First-principles data

When V2KBr6 in P-31m (ferromagnetic order) is calculated with LDA, the N(E) within ~0.4 eV of E_F is 0.718 states/eV per atom, the spin polarisation near the Fermi level is 100 % and the maximum spin magnetic moment on a single atom is 2.259 μB.

We ran GW (G₀W₀@r2SCAN) on Rb2TlPO4 in Imm2 and found that its calculated minimum direct band gap is 5.877 eV and its median optical transition energy is 12.20 eV.